Computed values

orthorhombic SrScCuTe3 [No. 63]; PET-OMAD-S (machine-learned potential); shear modulus (Hill average): 17.42 GPa; Young's modulus (Hill average): 45.90 GPa; Poisson's ratio (Hill average): 0.317; longitudinal speed of sound in a polycrystal: 3.296 km/s; transverse speed of sound in a polycrystal: 1.705 km/s; elastic Debye temperature: 190.0 K
orthorhombic ordered ScAgAl0.25In0.75 [No. 44]; PET-OMat-S (machine-learned potential); shear modulus (Hill average): 35.71 GPa; Young's modulus (Hill average): 92.24 GPa; highest zone-centre vibration of the computed cell: 263.6 cm⁻¹; energy of mixing from ScAgIn and ScAgAl in the P-6m2 structure: 3.807 meV/atom; Poisson's ratio (Hill average): 0.292; longitudinal speed of sound in a polycrystal: 4.298 km/s